Calculated properties

- Bi₂Ba₅Te₂S₆ (P3̄m1): HSE computed least direct gap 1.11 eV